Calculated properties

isotropic Eliashberg theory in r²SCAN gives VTi4C4 (C2/m) (spin-orbit: if heavy) a superconducting temperature by isotropic Eliashberg theory in r2SCAN, with any correction for spin-orbit coupling of 0.0 K.